{"formula": "Hf3ZrSe6Te2", "sg": "Cm", "xc": "rVV10", "energy of formation [eV per atom]": -1.2}
{"formula": "Y2ScIrGa3Sn2", "sg": "Amm2", "xc": "r²SCAN", "elastic Debye temperature [K]": 313.2}
{"formula": "SrLa4", "sg": "I4/mmm", "case": "Y on the Sr site, 1-in-5 replacement", "xc": "r²SCAN", "substitution energy [eV]": 0.1}
{"formula": "RbCoBiCl6", "sg": "P312", "xc": "HSE06", "volume [Å³ per atom]": 32}
{"formula": "Ba2LaTaO6", "sg": "R-3", "case": "Lu substituting for Ba, 1 in 8", "xc": "PET-OMAD-S+D3(BJ) (machine-learned potential)", "substitution energy [eV]": 1.5}
{"formula": "PtPbAsO6", "sg": "P312", "case": "neutral O self-interstitial, 27 atoms per supercell", "xc": "r²SCAN", "density of states within about 0.4 eV of the Fermi level [states/eV per atom]": 0.202}
{"formula": "La2CeSn3Bi6", "sg": "C2/m", "xc": "LDA", "density of states within about 0.4 eV of the Fermi level [states/eV per atom]": 0.802}
{"formula": "Ta7Nb7V7C12P2", "sg": "P1", "case": "middle pair", "xc": "PBEsol", "density of states within about 0.4 eV of the Fermi level [states/eV per atom]": 0.527}
{"formula": "ThCrS3", "sg": "Pnma", "case": "(001) slab, film thickness 8.8 Å", "xc": "r²SCAN", "remark": "not the ground state", "surface energy [J/m²]": 0.8}
{"formula": "Ag3Cu", "sg": "P4/nmm", "case": "Cd substituting for Ag (site 3 of 3), 1 in 24", "xc": "optPBE-vdW", "density of states within about 0.4 eV of the Fermi level [states/eV per atom]": 0.292}
{"formula": "ordered PtS0.5Se0.5", "sg": "P-4m2", "case": "O on the S site, 1-in-8 replacement", "xc": "vdW-DF2", "calculated gap between filled and empty levels [eV]": 0.124}
{"formula": "ZnMn2Te4", "sg": "I41/amd", "case": "Cd on the Zn site, 1-in-4 replacement", "xc": "r²SCAN", "density of states within about 0.4 eV of the Fermi level [states/eV per atom]": 0.364, "spin polarisation near the Fermi level [%]": 90.60, "net spin moment of the cell [μB]": 32, "largest spin moment on one atom [μB]": 4.221}
{"formula": "InCuSb", "sg": "F-43m", "xc": "BEEF-vdW", "remark": "doubtful", "density of states within about 0.4 eV of the Fermi level [states/eV per atom]": 0.482}
{"formula": "Cu5Al2Si", "sg": "I4/mmm", "case": "(100) slab, film thickness 7.5 Å", "xc": "HSE06", "calculated band gap [eV]": 0.0}
{"formula": "PbCdSn2Te3Se", "sg": "Pmmm", "xc": "PET-OMat-S (machine-learned potential)", "elastic Debye temperature [K]": 181.0}
{"formula": "HfZrSn2S8", "sg": "C2/m", "case": "neutral S vacancy (next to 1 Hf, 1 Sn and 1 Zr), 24-atom cell", "xc": "vdW-DF3-opt1", "calculated gap between filled and empty levels [eV]": 0.000}